Simulation summary

formula & symmetry & case & method & volume [Å³/atom] \\
\hline
Ga₂IBr & C2/m & biaxially strained by -1.6% in the (001) plane & r²SCAN+D3(BJ) & 33.8 \\
Sr₃Li₂Fe₂O₅Se₂ & I4/mmm & - & PET-OMat-S (machine-learned potential) & 15.9 \\